1. the product complex of the gas-phase ligand exchange MoH3Cl2 + SiH4 → MoH4Cl + SiH3Cl, doublet: ωB97X-D3(BJ) Mo-H Mayer bond order (longer additional bond between the two reactants) 0.18, H-Si distance (additional bond between the two reactants) 2.03 Å, H-Si Mayer bond order (additional bond between the two reactants) 0.21, total Hirshfeld charge on the first reactant's atoms -0.12 e, net spin population on the first reactant's atoms 0.87